DFT results

| Formula | Symmetry | Case | Functional | Remark | Result |
|---|---|---|---|---|---|
| (010)-oriented monoclinic CuRh<sub>5</sub> surface | No. 12 | d<sub>slab</sub> = 7.5 Å | r²SCAN+D3(BJ)-ATM | - | DOS within ~0.2 eV of E<sub>F</sub> 1.656 states/eV per atom |
| tetragonal AuPd<sub>3</sub> | No. 139 | - | DFT-r2SCAN | - | DOS within ~0.2 eV of E<sub>F</sub> 1.526 states/eV per atom; ⟨v<sub>F</sub>⟩ 2.376 10⁵ m/s |
| Rh | R-3m | (0001) surface, 13.1 Å film | r²SCAN+SOC | - | DOS within ~0.2 eV of E<sub>F</sub> 1.652 states/eV per atom |
| corundum-type V2O3 | R-3c | (10-11) surface, 4.0 Å film | r²SCAN+D3(BJ) | - | DOS within ~0.2 eV of E<sub>F</sub> 0.250 states/eV per atom; electron spin polarization in an energy window around E<sub>F</sub> 99.01 %; largest local spin magnetic moment μ<sub>spin</sub> 1.313 Bohr magnetons |
| Y2InN | Cmcm | - | DFT (LDA) | - | DOS within ~0.2 eV of E<sub>F</sub> 0.668 states/eV per atom |
| ScNb2Si2 | P4/mbm | (100) surface, 17.1 Å film | DFT-r2SCAN | - | DOS within ~0.2 eV of E<sub>F</sub> 0.633 states/eV per atom |
| La4N2O | R-3m | - | vdW-DF3-opt2 | - | DOS within ~0.2 eV of E<sub>F</sub> 0.637 states/eV per atom |
| (11-20)-oriented hexagonal Mo<sub>2</sub>TaC surface | No. 194 | d<sub>slab</sub> = 4.5 Å | DFT-HSE06 | - | DOS within ~0.2 eV of E<sub>F</sub> 0.757 states/eV per atom |
| (110)-oriented tetragonal Al<sub>4</sub>Cu surface | No. 139 | d<sub>slab</sub> = 6.0 Å | DFT-r2SCAN | doubtful | DOS within ~0.2 eV of E<sub>F</sub> 0.420 states/eV per atom |
| La<sub>2</sub>CaTe<sub>3</sub> | - | film with its surfaces parallel to the (10-10) planes, approx. thickness: 12 Å, orientation: {211} (parent cubic basis), substitution: Y for outermost La | DFT-r2SCAN | - | DOS within ~0.2 eV of E<sub>F</sub> 0.676 states/eV per atom |
| Mn3B2 | P4/mbm | - | EV93 | - | DOS within ~0.2 eV of E<sub>F</sub> 0.722 states/eV per atom; electron spin polarization in an energy window around E<sub>F</sub> 27.03 %; largest local spin magnetic moment μ<sub>spin</sub> 1.597 Bohr magnetons |
| (100)-oriented tetragonal CrMoNb<sub>6</sub> surface | No. 139 | d<sub>slab</sub> = 11.3 Å | DFT-PBEsol | - | DOS within ~0.2 eV of E<sub>F</sub> 1.119 states/eV per atom |
| tetragonal PdRhLaSbAs | No. 129 | - | HSE12 | - | DOS within ~0.2 eV of E<sub>F</sub> 0.273 states/eV per atom |
| (10-10)-oriented trigonal Ru<sub>6</sub>MoW surface | No. 164 | d<sub>slab</sub> = 9.4 Å | r²SCAN+SOC | - | DOS within ~0.2 eV of E<sub>F</sub> 0.874 states/eV per atom |
| (11-20)-oriented rhombohedral Cu<sub>2</sub>MgBa surface | No. 166 | d<sub>slab</sub> = 6.8 Å | DFT-r2SCAN | doubtful | DOS within ~0.2 eV of E<sub>F</sub> 0.488 states/eV per atom |
| Nb3Se4 | P63/m | (0001) surface, 6.9 Å film | vdW-DF-C09 | - | DOS within ~0.2 eV of E<sub>F</sub> 0.621 states/eV per atom |
| (110)-oriented orthorhombic RhIr<sub>5</sub> surface | No. 38 | d<sub>slab</sub> = 3.5 Å | DFT-HSE06 | - | DOS within ~0.2 eV of E<sub>F</sub> 0.879 states/eV per atom |
| (10-10)-oriented hexagonal Os<sub>2</sub>B<sub>3</sub> surface | No. 194 | d<sub>slab</sub> = 7.6 Å | DFT-HSE06 | - | DOS within ~0.2 eV of E<sub>F</sub> 0.237 states/eV per atom |
| (10-11)-oriented hexagonal yttrium disilicide surface | - | d<sub>slab</sub> = 15.7 Å | DFT-HSE06 | - | DOS within ~0.2 eV of E<sub>F</sub> 0.446 states/eV per atom |
| cubic ZnLa<sub>2</sub>Mg | No. 225 | - | DFT-PBEsol | - | DOS within ~0.2 eV of E<sub>F</sub> 0.953 states/eV per atom; ⟨v<sub>F</sub>⟩ 3.767 10⁵ m/s; Voigt–Reuss–Hill shear modulus 23.23 GPa; polycrystalline Young's modulus (Hill) 59.09 GPa; elastic constant C<sub>11</sub> 57.28 GPa; elastic constant C<sub>12</sub> 36.13 GPa |
| (001)-oriented orthorhombic Sn<sub>2</sub>PdLa surface | No. 63 | d<sub>slab</sub> = 6.9 Å | DFT-HSE06 | - | DOS within ~0.2 eV of E<sub>F</sub> 0.705 states/eV per atom |
| (110)-oriented tetragonal Ru<sub>3</sub>Nb<sub>2</sub>Y surface | No. 123 | d<sub>slab</sub> = 6.7 Å | r²SCAN+SOC | - | DOS within ~0.2 eV of E<sub>F</sub> 0.841 states/eV per atom |
| (110)-oriented tetragonal Pt<sub>5</sub>Co surface | No. 123 | d<sub>slab</sub> = 7.7 Å | DFT-r2SCAN | - | DOS within ~0.2 eV of E<sub>F</sub> 1.043 states/eV per atom; electron spin polarization in an energy window around E<sub>F</sub> -14.45 %; largest local spin magnetic moment μ<sub>spin</sub> 2.284 Bohr magnetons |
| La2RhPtP2 | P-6m2 | (11-20) surface, 8.3 Å film | r²SCAN+D3(BJ) | - | DOS within ~0.2 eV of E<sub>F</sub> 0.545 states/eV per atom |